DFT results

- MoTaNb2S4Se4, isolated sheet: PBE+SOC density of states within about 0.4 eV of the Fermi energy 0.577 states/eV per atom
- AlCuAg (Imm2), (010) facet, 7.9 Å film: PBE (remark: doubtful: it includes the strain energy of another functional's geometry) E_surf 1.41 J/m^2
- Rh2Sn (Pnma), (100) surface, 11.0 Å film: PBEsol mean nearest-neighbour distance 2.610 Å, extent of the slab's atomic coordinates along the surface normal 10.01 Å, minimum interatomic distance 2.553 Å
- Ge2NbTiO8 (C222): PBEsol length of lattice vector a 5.300 Å, cell parameter along the b axis 9.855 Å, lattice constant c 5.299 Å, density 4.968 g/cm3, mean nearest-neighbour distance 1.914 Å, mean bond length at the Nb site for 6-fold coordination 1.997 Å
- VOCl, sulfur on the chlorine site in a sheet, 12.5% S: PBEsol distance between the outermost atomic planes 5.147 Å, average distance from the dopant site to its 2 nearest neighbors 2.196 Å, change in the in-plane area per atom -1.782 %
- Al3InSb3N (R3m): MACE-MPA-0 (machine-learned potential) arithmetic mean of the Voigt and Reuss shear moduli 16.92 GPa, Young's modulus (Voigt–Reuss–Hill average) 46.62 GPa, frequency of the highest optical mode at Γ in the computed cell 493.6 cm^-1, enthalpy of mixing ΔH_mix from the P-43m end members In4Sb3N and Al4Sb3N -2.075 meV atom⁻¹, ν_H 0.378, speed of sound (longitudinal, polycrystalline) 4.225 km s⁻¹
- GeSiCSn (P3m1), (11-20) surface, 7.4 Å film: PBEsol theoretical E_gap 0.26 eV
- Al3Ni2Rh (C2/m): PBEsol (remark: without LO-TO splitting) top zone-centre optical mode 386 cm^-1
- Ga5InP3As3 (Pm): PET-OMat-S (machine-learned potential) volume per atom 23.2 A^3/atom
- TiPtSe4 (P-3m1): rev-vdW-DF2 density of states within about 0.4 eV of the Fermi energy 0.312 states/eV per atom
- ordered MnSi0.5Ge0.5 (P21), (100) facet, 4.6 Å film: PBEsol density of states within about 0.2 eV of the Fermi energy 0.663 states/eV per atom, spin polarisation near the Fermi level -8.09 %, largest local spin magnetic moment μ_spin 2.701 μ_B
- V5S4 (I4/m): PBEsol density of states within about 0.2 eV of the Fermi energy 0.600 states/eV per atom
- In3Cd (P63/mmc): PBEsol volume per atom 25.0 A^3/atom
- ZnCdLi2P2 (R3m), (11-20) facet, 4.2 Å film: MACE-MPA-0 (machine-learned potential) E_surf 0.55 J/m^2
- MoTaS2Se2 (P-6m2), neutral vacant selenium site, 24-atom cell, from the pure elements: rev-vdW-DF2 (remark: doubtful: it includes the strain energy of another functional's geometry) ΔE_f 2.80 eV
- ordered SnS1.75Se0.25 (R3m), neutral selenium on the tin site (next to 6 S), 24-atom cell: HSE06@PBE theoretical max. energy gap near E_F 1.537 eV, theoretical energy of the lowest unoccupied state relative to the highest occupied state 1.537 eV
- ZnGe2SiTe2 (R3m), isolated sheet, 2 layers: LDA theoretical E_gap 0.00 eV
- SrSbBr (Fdd2), (100) surface, 6.2 Å film: PBEsol (remark: doubtful: the cells may differ in a second way, such as a distortion that only some of them made, so their differences needn't come from the stated change) E_surf -0.29 J/m^2
- GaAlN2 (P3m1), (11-20) surface, 4.7 Å film: SevenNet-l3i5 (machine-learned potential) E_surf 1.95 J/m^2
- Zr3CN2 (Immm), (010) surface, 9.3 Å film: optB88-vdW (remark: doubtful: it includes the strain energy of another functional's geometry) E_surf 1.75 J/m^2
- wurtzite ZnTe (P63mc), neutral vacant zinc site, 36-atom cell: PBEsol mean radial displacement of the defect's first coordination shell (positive outward) -0.182 Å, greatest distance moved by any host atom 0.229 Å
- SnSiGeC3 (Cm): TPSS (remark: doubtful: it includes the strain energy of another functional's geometry) heat of formation 0.32 eV/atom
- Ga2Al2GeO8 (C2/m), (001) surface, 22.9 Å film: WC electron affinity (EA) 5.36 eV
- NbTiGe2 (Cmmm), (100) facet, 3.6 Å film: LDA WF 3.65 eV
- HfSiSe (P4/nmm), (100) facet, 7.2 Å film: PET-OMat-S (machine-learned potential) E_surf 1.50 J/m^2
- TaN (P-6m2), neutral N vacancy, under -2.4% of biaxial strain in the (0001) plane, 36-atom cell: PBE density of states within about 0.4 eV of the Fermi energy 0.157 states/eV per atom
- cubic perovskite MgRbH3: GW (G₀W₀@PBE) theoretical E_gap 4.34 eV
- orthorhombic Ti2La2O7 (Cmc21), vanadium on the titanium site (site 2 of 2), 1 in 8: r2SCAN energy of substitution 2.09 eV
- AlTi3C2 MAX phase, boron on the carbon site, 8.33% B: PBEsol density of states within about 0.4 eV of the Fermi energy 0.348 states/eV per atom
- GeBiSbTe4 (R3m), isolated sheet, 2 layers: rVV10 mean nearest-neighbour distance 3.044 Å, distance between the outermost atomic planes 25.54 Å, average layer spacing d_avg 14.18 Å
- rutile MoO2 (P42/mnm), (100) facet, 7.0 Å film: PBE mean nearest-neighbour distance 1.944 Å, extent of the slab's atomic coordinates along the surface normal 6.653 Å, minimum interatomic distance 1.920 Å
- ordered Ge1.5Si1.5N4 (P-6), carbon on the nitrogen site (next to 2 Ge and 1 Si), 1 in 16: PBE energy of substitution 2.80 eV